DFT results

## WRe16OsAs42 (space group Cm)
r2SCAN+rVV10 results
total magnetic moment per atom: 0.00 μ_B/atom

## rhombohedral Ag₃Au₂Zn₂ intermetallic (space group R3̄m, rhombohedral)
r²SCAN results
formation enthalpy: -0.05 eV atom⁻¹